Simulation summary

| Compound | Symmetry | System | measured | Functional | Remark | Result |
|---|---|---|---|---|---|---|
| LiNpRbSe<sub>3</sub> | Cmcm | - | - | r2SCAN+rVV10 | - | calculated band gap including spin-orbit coupling 0.71 eV |
| La0.875Bi0.125VO4 | I41/amd | random alloy | - | HSE06 | - | calculated band gap including spin-orbit coupling 4.54 eV |
| K2DyBiSe4 | P2/m | - | - | HSE06 | 4f levels left out | calculated band gap including spin-orbit coupling 1.98 eV; calculated SOC-corrected minimum direct gap 2.03 eV |
| IrO<sub>9</sub>Se<sub>3</sub> | Cc | - | - | r2SCAN+rVV10 | - | calculated band gap including spin-orbit coupling 0.16 eV |
| Cl<sub>6</sub>Na<sub>2</sub>TbTl | R3 | - | - | HSE06 | 4f levels left out | calculated band gap including spin-orbit coupling 5.06 eV; calculated SOC-corrected minimum direct gap 5.09 eV |
| IrO<sub>6</sub>Pt<sub>2</sub> | C2/m | - | - | r2SCAN+rVV10 | - | calculated band gap including spin-orbit coupling 0.50 eV |
| O<sub>6</sub>Pb<sub>2</sub>SbTm | C2/m | - | - | HSE06 | 4f levels left out | calculated band gap including spin-orbit coupling 3.10 eV; calculated SOC-corrected minimum direct gap 3.22 eV |
| silver bismuth disulfide (AgBiS<sub>2</sub>) | R-3m | - | AgBiS2 (phase not stated): optical gap = 0.9 eV (reflectivity) | GW (G0W0@r2SCAN) | - | calculated band gap including spin-orbit coupling 0.77 eV |
| CeCuSbH | P3m1 | - | - | r²SCAN | - | calculated band gap including spin-orbit coupling 0.59 eV |
| AlCuMg<sub>14</sub>O<sub>16</sub> | P4/mmm | - | - | GW (G0W0@r2SCAN) | - | calculated band gap including spin-orbit coupling 3.40 eV |
| BaIrO<sub>6</sub>Ru | P312 | - | - | r²SCAN | - | calculated band gap including spin-orbit coupling 0.11 eV |
| BiBr<sub>6</sub>Dy | C2 | - | - | r2SCAN+rVV10 | 4f levels left out | calculated band gap including spin-orbit coupling 2.76 eV; calculated SOC-corrected minimum direct gap 2.83 eV |
| Bi<sub>2</sub>Cs<sub>3</sub>PuS<sub>6</sub> | C2/m | - | - | r2SCAN+rVV10 | - | calculated band gap including spin-orbit coupling 0.51 eV |
| CdSn0.1Si0.9As2 | I-42d | random alloy | - | HSE06 | - | calculated band gap including spin-orbit coupling 1.31 eV |
| NpO<sub>3</sub>Ra | Imma | - | - | r²SCAN | - | calculated band gap including spin-orbit coupling 1.45 eV |
| IrMn<sub>3</sub>Nb<sub>2</sub> | C2 | - | - | r²SCAN | - | calculated band gap including spin-orbit coupling 0.00 eV |
| Fr2PuO4 | I4/mmm | - | - | r²SCAN | - | calculated band gap including spin-orbit coupling 0.38 eV |
| Bi<sub>2</sub>IrO<sub>6</sub>Sr | P2<sub>1</sub>/c | - | - | r²SCAN | - | calculated band gap including spin-orbit coupling 0.33 eV |
| MnO<sub>6</sub>RhSb | C2/c | - | - | r2SCAN+U | - | calculated band gap including spin-orbit coupling 0.00 eV |
| Al<sub>3</sub>O<sub>8</sub>Pb<sub>2</sub>Sm | Pn-3m | - | - | r²SCAN | 4f levels left out | calculated band gap including spin-orbit coupling 2.85 eV; calculated SOC-corrected minimum direct gap 3.07 eV |
| Ba6IrSe2Br3 | C2/m | - | - | r2SCAN+rVV10 | - | calculated band gap including spin-orbit coupling 0.06 eV |
| FeIr<sub>5</sub>Sc<sub>6</sub> | Immm | - | - | r²SCAN | - | calculated band gap including spin-orbit coupling 0.00 eV |
| F<sub>8</sub>Na<sub>2</sub>Pu | I4/mmm | - | - | r²SCAN | - | calculated band gap including spin-orbit coupling 0.65 eV |
| Rb3PrBi2S6 | C2/m | - | - | r2SCAN+rVV10 | 4f levels left out | calculated band gap including spin-orbit coupling 1.94 eV; calculated SOC-corrected minimum direct gap 1.94 eV |